DFT results

When N2H4* → NH2NH* + H* on Mo(321) precovered with 10.8 F/nm² (1.11 nm² cell) is calculated with rev-vdW-DF2 (remark: this method missed its lab check on clean surfaces' barriers), the reverse activation barrier from the separately adsorbed products is 1.17 eV and the energy of the transition state less that on the clean surface, both relative to the gas is 0.71 eV.
When the reaction WOF4* + Si* → WOF3* + SiF* on Si-terminated tetragonal WSi2(112) precovered with 12.9 O per nm² (1.24 nm² cell) is calculated with r2SCAN+rVV10//rev-vdW-DF2 (remark: the same calculation in rev-vdW-DF2 missed its lab check on clean surfaces' barriers; the surface itself rearranges; the layer rearranges into a higher form than its reference, and a lower one may exist; the barrier may be too high, as the path starts above the reactants' lowest state; may include a further rebuilding of the surface), the reverse activation barrier from the separately adsorbed products is 3.77 eV.
When Si3H8* → SiH3SiH2* + SiH3* on Si-precovered (14.4 nm⁻²) Ru/Si-terminated CsCl-type RuSi(110) (0.97 nm² cell) is calculated with rev-vdW-DF2 (remark: this method missed its lab check on clean surfaces' barriers; the surface itself rearranges), the reverse activation barrier from the separately adsorbed products is 1.63 eV.
We ran r2SCAN+rVV10//rev-vdW-DF2 on the reaction SiH3CH3* → SiH2CH3* + H* on Si-terminated C54-TiSi2(111) precovered with 17.6 Ti per nm² (1.36 nm² cell) (remark: the same calculation in rev-vdW-DF2 missed its lab check on clean surfaces' barriers; may include the slab's own magnetism; the program warned about an electronic state; an adsorbed state may be short-lived) and found that its reverse activation barrier from the separately adsorbed products is 0.83 eV.